Simulation summary

Task: estimate the harmonic transition-state theory on r2SCAN+rVV10//rev-vdW-DF2 result for SiH2Cl2* → SiH2Cl* + Cl* on the Si-terminated NbSi2(10-12) surface with 7.8 CH3O/nm² preadsorbed (slab cell with a surface area of 1.53 nm²) (remark: the same calculation in rev-vdW-DF2 missed its lab check on clean surfaces' barriers; the surface itself rearranges; the layer rearranges into a higher form than its reference, and a lower one may exist; only an estimate, as no saddle converged; further bonds break past the saddle).
Answer: log10(k_rev/s⁻¹) at 300 °C, per site at unit coverages 1.8 and log₁₀ of the reaction probability per gas-surface collision at 300 °C, without blocking by the layer -16.7

Q: What does r2SCAN+rVV10 give for rutile TiO2 with 1 B for Ti and 1 F for O in 16 formula units (lowest arrangement found, stress-free, space group P1, the ideal rutile cell's axes a ≤ b) (remark: not checked against measurements; the rutile cell can't hold a distortion that may lower it; the cell is polar, so this may be a frozen ferroelectric's response; undoped rutile TiO2 comes out much too soft; includes local shifts around the defects)?
A: The polarization estimated from nominal ionic charges is 16.2 μC/cm².

Q: What does HSE06 give for N on O's site next to N on O's site in rhombohedral LaAlO3 (R-3c) (in its lowest form at each charge) (remark: rough, as the host's stress is far from linear; the supercell may bias an open shell's anisotropy; depends on the cell's size; it may have changed its form; not checked against measurements)?
A: The ε(+4/+3) − E_VBM for the lowest-energy orientation under [100] uniaxial stress at +1% strain is 1.036 eV.

Task: estimate the RPBE result for interstitial N in rock-salt TaC (Fm-3m) (in the lowest form on its migration path) (remark: not checked against measurements).
Answer: lowest principal elastic dipole moment (positive sign: defect expands the lattice) 19.6 eV, intermediate principal elastic dipole component (sign convention: positive = expansive) 19.6 eV and largest principal value of the elastic dipole tensor (positive for lattice expansion) 25.6 eV

Q: What does r2SCAN give for O interstitial near the a-Al2O3/β-Ga2O3(-201) interface (3.1 Å from interface 1 in a-Al2O3, coordinated by 2 Al and 1 O in the +2 charge state and by 3 Al in the -2 charge state) (remark: one site in one model; its depth differs with its charge; the same calculation in HSE06 missed its lab check)?
A: The ε(+1/0) above the β-Ga2O3 valence band maximum is 1.31 eV.

Q: What does HSE06 give for a Nb substitutional (Nb_C) in diamond (C) (N↑ − N↓ equivalent to 1 μB at q = 0 and 2 μB at q = -1)?
A: The mass-weighted lattice relaxation ΔQ between the 0 and -1 charge states is 0.29 amu^½ Å and the largest atomic displacement between the 0 and -1 charge states is 0.02 Å.

Task: estimate the HSE06 on r2SCAN geometries result for C-substituted InAlP2 (P-4m2, 12.5% of the In sublattice, dopant concentration 1.4×10²¹ cm⁻³) (ordered (non-random) alloy, ordered array of neutral dopants, undoped-host r2SCAN cell, site point group Cs, SOC off) (remark: not checked against measurements; another form is close in energy, and other methods may prefer it).
Answer: theoretical band center of the minority-spin C p states within the gap relative to E_VBM 1.71 eV, theoretical bottom of the minority-spin carbon p level in the gap above the valence band edge 1.65 eV, theoretical top of the minority-spin C p level in the gap above the valence band edge 1.74 eV, occupancy of the minority-spin C p-like gap state 0.0 % and share on C of the minority-spin C p level in the gap 33 %

Q: What does DD-PBE0 on HSE06 geometries give for Nb on Al's site in α-Al2O3 (R-3c) (charge -1, spin 3/2, about C3 symmetry, nucleus: Nb with 6 O at 2.11 to 2.16 Å, part of the defect and with the most spin) (remark: transition-metal guests' couplings missed their lab check; the orbital term is left out, and may be large)?
A: The dipolar ⁹³Nb hyperfine coupling T (A∥ = A_iso + 2T) is 0.84 MHz.

Task: estimate the LAK on r2SCAN geometries result for a Ga atom (neighbours O at 1.80, 1.85, 1.88 and 1.93 Å; nearest metal Ga at 2.98 Å; 7.28 Å from the defect) at an O vacancy (charge +1; the missing O was bonded to 3 Ga; nearest metals Ga at 1.9 Å, Ga at 2.2 Å, Ga at 3.1 Å, Ga at 3.1 Å and Ga at 3.2 Å) in amorphous Ga2O3 (remark: not checked against measurements; a learned potential made the glass; the isotropic part lacks core polarization; this form is never the stable one in HSE06).
Answer: A_iso(⁶⁹Ga) 230 MHz, principal hyperfine parameter A_ii(⁶⁹Ga), smallest by absolute value 220 MHz, ⁶⁹Ga hyperfine tensor eigenvalue of second-largest magnitude 221 MHz and ⁶⁹Ga hyperfine tensor eigenvalue of greatest magnitude 249 MHz

Q: What does PBEsol on r2SCAN geometries give for Fe on Mo's site in MoC (P-6m2) (rich limits set by the pure elements or spontaneous vacancies, ignoring other compounds) (remark: not checked against measurements)?
A: The defect formation energy of dissolved Fe, Mo-rich chemical potentials, bulk Fe reference is 1.62 eV and the defect formation energy of dissolved Fe, C-rich chemical potentials, bulk Fe reference is 1.17 eV.

Task: estimate the r2SCAN result for the Sc–C complex (Sc_Hf–C_O) in HfZrO4 (Pc) (polar orthorhombic phase, Hf and Zr in alternate (001) planes, charge +1, at a 3-fold site of O, C1 symmetry, local vibrational mode: the only one, mainly a stretch of O-C) (remark: its lab check passed, but had no case like this; the structure may be metastable in r2SCAN; the ground state's spin is unsure).
Answer: harmonic wavenumber 971 cm⁻¹, harmonic mode frequency ω (96-site supercell, Brillouin zone sampled at one point) 975 cm⁻¹, vibrational frequency in the harmonic approximation with the defect's C labelled as ¹³C rather than ¹²C 948 cm⁻¹ and ω_harm (¹⁶O→¹⁸O, one O at 1.43 Å from defect C) 952 cm⁻¹

Q: What does HSE06 give for the Ti–N complex (Ti_Hf–N_O) in monoclinic HfO2 (P21/c) (charge +2, spin 1/2, on the O site with 3 Hf at a mean 2.08 Å, about C1 symmetry, nucleus: Ti with 6 O at 1.92 to 2.26 Å and 1 N at 2.01 Å, part of the defect, 2.01 Å from the atom with the most spin) (remark: not checked against measurements)?
A: The ⁴⁷Ti QCC is -39.8 MHz and the quadrupole asymmetry parameter is 0.45.

Task: estimate the HSE06 + transition-state theory with r2SCAN prefactors result for a-In-W-Zn-O (In:W:Zn = 3:1:2) containing an H_i defect (remark: a learned potential made the glass; the activation energy is too high, to judge by measurements on In-Ga-Zn oxides).
Answer: sample-to-sample spread (σ) of the diffusion activation energy E_a, q = +1, over 100–400 °C 0.18 eV

Q: What does HSE06 give for F_Se in free-standing monolayer 2H-WSe2 under 2% biaxial tensile strain?
A: The thermodynamically stable charge state with the Fermi level at mid-gap is 0.00 e, the highest accessible stable charge state q is 1 e and the stable charge state, min. is 0.00 e.

Task: estimate the harmonic transition-state theory on r2SCAN+rVV10//rev-vdW-DF2 result for elimination of one N(CH3)2 ligand from surface-bound Al(N(CH3)2)2(ethylcyclopentadienyl), leaving Al(N(CH3)2)(ethylcyclopentadienyl)* and N(CH3)2* on the Al-terminated (100) face of RuAl (remark: the same calculation in rev-vdW-DF2 missed its lab check on barriers; an adsorbate's ring lies on the surface, and has nearly left its metal).
Answer: log₁₀ of the forward rate constant k_f (s⁻¹) at 200 °C 3.2, log₁₀ of the forward rate constant k_f (s⁻¹) at 300 °C 5.0 and log₁₀ of the forward rate constant k_f (s⁻¹) at 400 °C 6.3

Task: estimate the TASK on r2SCAN geometries result for aluminum-doped Zn2SnO4 (P4122) with Al substituting on 3.12% of Zn sites (7.7×10²⁰ cm⁻³) (neutral dopant in a periodic supercell, site coordinated by 6 O, undoped r2SCAN lattice parameters, without SOC) (remark: the same calculation in HSE06 missed its lab check).
Answer: optical effective mass along the c axis (undoped host, rigid bands, same electron concentration) 0.421 m_e and free-carrier optical mass for light polarized perpendicular to c (rigid-band host, equal electron concentration) 0.414 m_e

Q: What does r2SCAN give for carbon substituting for oxygen together with added fluorine near the amorphous HfO2/amorphous InGaZnO4 interface (z = 0.9 Å into amorphous InGaZnO4, with z = 0 at interface 1) (remark: one site in one model; includes a wider rearrangement of the stack; its depth differs with its charge; an unsure charge correction; not checked against measurements)?
A: The E_bind of F (isolated-atom reference, positive = stable against loss of the atom), E_F at the amorphous InGaZnO4 VBM is 4.54 eV and the binding energy of F relative to a free F atom (positive if bound), Fermi level at midgap of amorphous InGaZnO4 is 5.30 eV.

Q: What does r2SCAN give for W (Pm-3n) (A15, [110](001) shear, all other σ_ij = 0) (remark: the structure may change to another form before the highest stress; past the first instability in r2SCAN)?
A: The strain normal to the shear plane at 45.5% shear strain is 1.5 %.

Q: What does HSE06 on r2SCAN geometries give for an H on metal at an O vacancy holding one H (charge +1) in Ga-Zn-O in the amorphous phase (Ga:Zn at. ratio 2:1) (remark: such values missed their lab check, which had only other elements; a learned potential made the glass; some sites include a lasting rearrangement of the glass)?
A: The site-averaged ²H quadrupolar coupling magnitude abs(C_Q) over 11 sites bonded to 1 Ga and 1 Zn is 0.075 MHz.

Q: What does harmonic transition-state theory on RPBE//rev-vdW-DF2 give for the reaction H2* → 2 H* on Al-terminated θ-CuAl2(001) precovered with 7.5 I per nm² (slab cell with a surface area of 1.46 nm²) (remark: the surface itself rearranges; the layer rearranges into a higher form than its reference, and a lower one may exist; may include a further rebuilding of the surface)?
A: The log₁₀ of the forward rate constant k_f (s⁻¹) at 200 °C is -5.4, the log₁₀ of the forward rate constant k_f (s⁻¹) at 300 °C is -2.9, the log₁₀ of the forward rate constant k_f (s⁻¹) at 400 °C is -1.1, the log10(k_rev/s⁻¹) at 300 °C, per site at unit coverages is 4.1 and the log₁₀ of the reaction probability per gas-surface collision at 300 °C, without blocking by the layer is -14.7.

Q: What does DD-PBE0 on HSE06 geometries give for Y substituting for Ge (Y_Ge) in alpha-quartz GeO2 (P3121) (charge 0, spin 1/2, about C1 symmetry, nucleus: Ge with 4 O at 1.73 to 1.74 Å, 4.43 Å from the atom with the most spin) (remark: a lower, rearranged state exists; the isotropic part lacks core polarization)?
A: The isotropic component of the germanium-73 hyperfine tensor is 0.71 MHz and the ⁷³Ge anisotropic hf coupling A_aniso (A∥ = A_iso + 2A_aniso) is -0.01 MHz.

Q: What does r2SCAN give for an O atom (bonded to 2 In and 1 Ga; to 3 In and 1 Ga without the defect; 3.07 Å from the defect) at an O vacancy with one H 3.7 Å away (charge -1; as H on metal; the missing O was bonded to 2 In and 1 Ga; the metals nearest to the vacant site are In at 2.0 Å, In at 2.0 Å, In at 3.4 Å, In at 3.4 Å and In at 3.5 Å) in In-Ga-O in the amorphous phase (In:Ga at. ratio 3:1) (remark: not checked against measurements; a learned potential made the glass; metals trap two of the electrons, and in HSE06 such forms are almost never as stable as charge +1; without the cell's charged background, about 0.2 eV higher per unit of positive charge; with the core hole its sign may differ)?
A: The initial-state O 1s core-level binding energy shift relative to the O average in the defect-free film is -0.15 eV and the ΔE_B(O 1s, initial state) with respect to the same site in the defect-free cell is -0.43 eV.

Q: What does LAK on r2SCAN geometries give for an O atom (bonded to 2 In and 2 Zn; 2.84 Å from the defect) at interstitial H (charge -1; as H on metal; nearest metals Ga at 1.7 Å, Zn at 2.2 Å, In at 2.2 Å, Zn at 2.8 Å and In at 3.1 Å) in amorphous In-Ga-Zn-O (In:Ga:Zn = 1:1:2) (remark: such values missed their lab check; a learned potential made the glass; usually not the lowest form at this charge; the sign means little, as η is near 1)?
A: The ¹⁷O quadrupole coupling constant (C_Q) is -1.01 MHz.

Task: estimate the HSE06 result for V_O+F near the SiO2/4H-SiC polar-face interfaces (3.1 Å into the a-SiO2 from interface 1, (0001) Si face of 4H-SiC in contact with SiO2) (remark: one site in one model).
Answer: net spin polarization N↑ − N↓ in charge state +1 0.00 μ_B, closest-neighbor bond length of the F atom, to Si, charge state +1 1.577 Å and IAO charge of the F atom, charge state +1 -0.54 e

Q: What does ωB97M-V/SMD//B3LYP-D4 give for the third transition state in the aqueous cleavage of the Si-N bond of SiF3-NHCH3 (a cluster model of SiCN) by HF with H3O⁺ (3 further explicit waters, etchant at 1 mol/L, its parts already together, associative path; at this point: Si-N breaks and H transfer)?
A: The Wiberg bond index of the Si–N bond to the leaving group is 0.12, the IAO atomic charge at the Si centre is 2.05 e and the IAO-derived partial atomic charge on the N being displaced is -0.68 e.

Q: What does transition-state theory with Eckart tunneling on PW6B95-D3(BJ)//ωB97X-D3(BJ) give for the gas-phase reaction MoOF4 + H2O2 → MoO(OOH)F3 + HF (remark: the same calculation in ωB97M-V missed its lab check on rates)?
A: The log₁₀ of the second-order rate constant (cm³ molecule⁻¹ s⁻¹) in the infinite-pressure limit at 100 °C is -19.4, the log₁₀ of the second-order rate constant (cm³ molecule⁻¹ s⁻¹) in the infinite-pressure limit at 200 °C is -18.2, the log₁₀ of the second-order rate constant (cm³ molecule⁻¹ s⁻¹) in the infinite-pressure limit at 300 °C is -17.4 and the log₁₀ of the second-order rate constant (cm³ molecule⁻¹ s⁻¹) in the infinite-pressure limit at 400 °C is -16.8.

Task: estimate the r2SCAN result for C on As's site next to interstitial H in zinc-blende AlAs (F-43m) (charge -2, C2v symmetry, local vibrational mode: the 13th highest of 14, mostly of atoms other than the defect's H and C, in a phonon gap) (remark: its lab check passed, but had no case like this).
Answer: change in harmonic wavenumber when the defect's carbon-12 atom is replaced by carbon-13 -1.0 cm⁻¹

Q: What does HSE06-D3(BJ)//r2SCAN+rVV10 give for the reaction Mg(CH3COO)2* → Mg vacancy + Mg(CH3COO)2(g) at a top Mg atom (originally bonded to 5 Cl) on MgCl2 (10-14) surface (1.56 nm² slab cell) (remark: not checked against measurements)?
A: The energy to desorb the etch product is 3.25 eV.

Task: estimate the HSE06 result for the F–vacancy complex (F_i–Va_Ge) in Ge (at the measured lattice, charge -1, spin 1, about Cs symmetry, nucleus: Ge with 3 Ge at 2.45 to 2.50 Å and 1 F at 2.74 Å, with the most spin, mean of 2 alike) (remark: the ground state is unsure; probably depends on the cell's size; the isotropic part lacks core polarization).
Answer: smallest-magnitude principal value of the ⁷³Ge hyperfine tensor -113 MHz, ⁷³Ge principal hyperfine coupling constant of intermediate magnitude -113 MHz and largest-magnitude principal value of the ⁷³Ge hyperfine tensor -135 MHz

Task: estimate the r2SCAN ΔSCF on r2SCAN+rVV10 geometries result for a Cr atom (bonded to 6 C, and to 3 Ru of the surface) of intact adsorbed Cr(CO)6 on Ru(0001), with a quarter layer of O in hcp hollows (2×2) (coverage 0.99 per nm²) (remark: not checked against measurements; at best metastable, as a reacted form is lower; less sure for a transition metal in a compound).
Answer: work-function-corrected Cr 2p3/2 binding energy shift vs. Cr with 6 bonded C neighbours in Cr(CO)6 vapour (Φ of the adsorbate-free surface added) -2.00 eV, initial-state Cr 2p3/2 binding energy shift (vs. Cr bound to 6 C in gaseous Cr(CO)6, work function of the adsorbate-free surface added) 0.62 eV and final-state (FS) term of the Cr 2p3/2 CLS (ref. Cr bound to 6 C in Cr(CO)6 gas, adsorbate-free surface WF added) -2.62 eV

Q: What does LAK on r2SCAN geometries give for an O atom (bonded to 4 In at 2.10 to 2.30 Å) in amorphous In2O3 (defect-free quenched configuration #6) (remark: such values missed their lab check; a learned potential made the glass)?
A: The ¹⁷O quadrupole coupling constant (C_Q) is 2.28 MHz.

Q: What does PBEsol on HSE06 geometries give for Au on Ga's site in wurtzite GaN (P63mc) (charge 0, spin 1, about Cs symmetry, nucleus: Ga with 4 N at 1.93 to 1.95 Å, 3.32 Å from the atom with the most spin, mean of 2 alike) (remark: the ground state is unsure; the isotropic part lacks core polarization)?
A: The Fermi contact term for ⁶⁹Ga is -22.6 MHz and the ⁶⁹Ga anisotropic hyperfine parameter b (A∥ = a + 2b) is -0.82 MHz.